Calculated properties

| formula | symmetry | case | theory | remark | result |
|---|---|---|---|---|---|
| β-O | R-3m | at 1 GPa | LDA | - | net magnetization 1.00 μ_B/atom |
| rhombohedral CaTlInPbBr6 | R3, rhombohedral | - | PBEsol | - | directionally averaged hole effective mass (harmonic mean) 7.140 m₀ |
| Co2Ni3Pd3 | P2/m | -2% uniaxial strain along [010] | PBEsol | - | longest center-to-vertex distance in the Ni coordination polyhedron 2.743 Å; mean transverse normal strain 0.624 % |
| cubic ZrFePt4 | F-43m, cubic | - | GAM | - | near-Fermi-level density of states (DOS, window half-width ≈ 0.2 eV) 1.089 states/eV per atom; spin polarization near the Fermi level -61.27 %; maximum atom-resolved spin moment 3.300 μ_B |
| rhombohedral Ti7Ge4 | R-3m, rhombohedral | - | PBEsol | - | volume 15.8 Å3/atom |
| rhombohedral Pb3Si13 | R3m, rhombohedral | - | r²SCAN+rVV10 | - | near-Fermi-level density of states (DOS, window half-width ≈ 0.4 eV) 0.129 states/eV per atom |
| In2Ga3P5 | Cm | - | vdW-DF2 | - | formation energy from the elements -0.32 eV atom⁻¹ |
| trigonal WV3S4Se2Te2 | P3m1, trigonal | - | PET-OMat-S (machine-learned potential) | doubtful: it includes the strain energy of another functional's geometry | formation energy from the elements -0.63 eV atom⁻¹ |
| H2Cd2O3 | P-3m1 | - | LDA | - | bulk modulus B 78 GPa |
| tetragonal V8Mo | I4/mmm, tetragonal | - | MACE-MPA-0 (machine-learned potential) | - | single-crystal elastic constant C44 13.68 GPa; isotropic Poisson ratio (VRH) 0.426; longitudinal sound speed in the polycrystalline material 5.792 km s⁻¹; transverse sound velocity vt of the polycrystalline aggregate 2.075 km s⁻¹; Debye temperature from elastic constants 294.1 K |
| rhombohedral H4MnP3NS6 | R3, rhombohedral | - | HSE06 | - | maximum atom-resolved spin moment 4.542 μ_B |
| monoclinic Ba6SSe3Te2 | C2/m, monoclinic | -0.8% biaxial strain in the (100) plane | PBEsol | - | strain energy per atom 1.645 meV atom⁻¹; direction-averaged in-plane stress σip (positive for tension) -0.826 GPa |
| trigonal Ba2SrZr2SnO9 | P-3m1, trigonal | - | GW (G0W0@r²SCAN) | - | calculated direct band gap 5.936 eV |
| tetragonal Sc4In2GaN7 | I4mm, tetragonal | +0.8% uniaxial strain along [001] | PBEsol | - | volume 11.5 Å3/atom |
| Ag7Pt2 | I4/mmm | - | PBEsol | - | volume 16.1 Å3/atom |
| rhombohedral In4Ga3P6Sb | R3m, rhombohedral | - | SevenNet-l3i5 (machine-learned potential) | - | lowest optical-branch frequency at the BZ center (negative for an imaginary mode) 32.95 1/cm |
| Eu2LuTaO6 | Fm-3m | - | PBE+U | - | formation energy from the elements -3.58 eV atom⁻¹ |
| orthorhombic Pb3O4 | Pbam, orthorhombic | +0.5% biaxial strain in the (001) plane | r²SCAN | - | directionally averaged hole effective mass (harmonic mean) 0.565 m₀; strain energy per atom 0.215 meV atom⁻¹; direction-averaged in-plane stress σip (positive for tension) 0.394 GPa |
| tetragonal ZrTlAl2 | P4/mmm, tetragonal | - | HSEsol+SOC | - | single-crystal elastic constant C33 158.6 GPa; single-crystal elastic constant C44 42.16 GPa; isotropic Poisson ratio (VRH) 0.354 |
| trigonal Li2GeF6 | P321, trigonal | - | PBEsol | - | lowest optical-branch frequency at the BZ center (negative for an imaginary mode) 74.62 1/cm; average electronic part of the relative permittivity 2.125; isotropically averaged refractive index n(λ → ∞) 1.458; ne − no -0.015 |
| Ta3Sc2S6 | R32 | - | r²SCAN | - | near-Fermi-level density of states (DOS, window half-width ≈ 0.4 eV) 0.608 states/eV per atom |
| trigonal Cs2NiTeO6 | P-3m1, trigonal | - | PBEsol | - | calculated bandgap energy 1.31 eV |
| monoclinic CoNi5 | C2/m, monoclinic | +2% biaxial strain in the (001) plane | MEAM (force field) | - | strain energy per atom 10.12 meV atom⁻¹; direction-averaged in-plane stress σip (positive for tension) 6.986 GPa |
| rhombohedral CoAgCu5 | R3m, rhombohedral | - | EAM (force field) | - | bulk modulus B 122 GPa |
| tetragonal TaMoCo4Al2 | P4/mmm, tetragonal | +1.5% biaxial strain in the (001) plane | PBEsol | - | net magnetization 0.55 μ_B/atom |
| Pb3ZnSe2Te2 | Pmm2 | - | r²SCAN | - | calculated direct band gap 0.741 eV |
| orthorhombic NiPtZn10 | Imm2, orthorhombic | - | HSE06 | doubtful: it includes the strain energy of another functional's geometry | formation energy from the elements -0.21 eV atom⁻¹ |
| rhombohedral Ti2Nb2C3 | R-3m, rhombohedral | - | PBEsol | - | formation energy from the elements -0.75 eV atom⁻¹ |
| hexagonal NaCuSe | P63/mmc, hexagonal | - | r²SCAN | - | single-crystal elastic constant C33 41.13 GPa; single-crystal elastic constant C44 14.73 GPa; isotropic Poisson ratio (VRH) 0.270; longitudinal sound speed in the polycrystalline material 4.077 km s⁻¹; transverse sound velocity vt of the polycrystalline aggregate 2.289 km s⁻¹; Debye temperature from elastic constants 279.4 K |
| hexagonal VAlO3 | P63/mmc, hexagonal | - | PBEsol+DMFT | - | highest long-lived on-site d-electron moment in the paramagnetic (PM) phase 1.958 μ_B; largest unscreened (instantaneous) d-shell local moment 2.138 μ_B |
| La2Pd2Ag | Cmmm | -1% biaxial strain in the (001) plane | r²SCAN | - | volume 24.3 Å3/atom |
| orthorhombic CoNi4 | Immm, orthorhombic | - | r²SCAN | - | near-Fermi-level density of states (DOS, window half-width ≈ 0.2 eV) 1.090 states/eV per atom; spin polarization near the Fermi level -74.70 %; maximum atom-resolved spin moment 1.955 μ_B |